Computed values

1. CsCl-type ITl, I_i^×, periodic cell with 32 atoms: r²SCAN largest host-atom relaxation distance 1.103 Å
2. Ge3C (P3m1), neutral H interstitial, 36-atom cell: GGA-PBE largest host-atom relaxation distance 0.629 Å
3. tantalum niobium nitride (TaNb2N3) (P-6m2, No. 187), N_i^×, periodic cell with 24 atoms: GGA-PBEsol largest host-atom relaxation distance 0.669 Å
4. anti-Ruddlesden-Popper Ca4Sb2O (I4/mmm), neutral Ca vacancy (10-fold site), 35-atom cell: r²SCAN largest host-atom relaxation distance 0.342 Å